Computed values

We ran rev-vdW-DF2 on pyridine adsorbed on bare Re(0001) (coverage 0.95 per nm², intact) and found that its shortest bond from adsorbate N to surface Re is 2.13 Å.